| crystal | symmetry | case | theory | work function [eV] |
|---|---|---|---|---|
| Th5Rh2 | C2/c, monoclinic | (20-1) surface | DFT-r2SCAN | 3.3 |
| AcIr2Ga4 | Pnma, orthorhombic | (001) surface | DFT-r2SCAN | 3.7 |
| TaWB | Cmcm, orthorhombic | (111) surface | DFT-r2SCAN | 4.7 |
| Ta2Ge | I4/mmm, tetragonal | (110) surface | DFT-r2SCAN | 4.4 |
| Nb2W3 | I4/mmm | (103) surface | DFT-r2SCAN | 4.3 |
| CaAu6 | C2/c, monoclinic | (101) surface | DFT-r2SCAN | 4.5 |
| ScSe3 | Cmcm, orthorhombic | (010) surface | r2SCAN+rVV10 | 5.3 |
| NiAs-type MnAs | - | (20-23) surface | DFT-r2SCAN | 4.4 |
| TiTaN | P2/m, monoclinic | (110) surface | DFT-r2SCAN | 3.4 |
| BaLaTe4 | C2/m, monoclinic | (40-1) surface | DFT-r2SCAN | 4.2 |
| Sc2Ta3Ge4 | P21/c, monoclinic | (011) surface | DFT-r2SCAN | 3.9 |
| TiV2N | P4/nmm, tetragonal | (001) surface | DFT-r2SCAN | 3.1 |